When Rh2TaMg in No. 225 is calculated with r²SCAN+SOC, the DOS within ~0.2 eV of EF is 0.713 states/eV per atom.